First-principles data

crystal	symmetry	system	theory	remark	Fermi-contact hyperfine coupling a for silicon-29 [MHz]	silicon-29 dipolar hyperfine coupling constant (A∥ − A_iso)/2 [MHz]
4H-SiC	P63mc	interstitial H, 4H polytype, charge 0, spin 1/2, about C3v symmetry, nucleus: Si with 4 C at 1.89 to 1.91 Å and 1 H at 1.94 Å, 1.94 Å from the atom with the most spin, mean of 3 alike	r2SCAN on HSE06 geometries	this charge is never the stable one; the isotropic part lacks core polarization	-32.6	1.04